Calculated properties

## tetragonal lanthanum yttrium phosphide LaYP2 in P4/mmm, gadolinium dopant on an yttrium site, 1 in 8
DFT-PBEsol results
unit-cell edge length a: 4.108 Å
unit-cell parameter c: 5.797 Å
avg. dopant–NN distance (6 neighbors): 2.910 Å
relative variation of the volume per atom: 0.172 %

## hexagonal Ca-La-Pt-In compound CaLaPt4In2 in P-6m2, (11-20) face, 4.6 Å film
HISS results
WF: 3.56 eV

## tetragonal thorium nickel silicide ThNiSi in I41md
DFT (r2SCAN) results
formation energy: -0.84 eV per atom

## rhombohedral Mg-Cu-Zn compound Mg4Cu2Zn in R-3m, (0001) face, 21.1 Å film
DFT (LDA) results
WF: 3.51 eV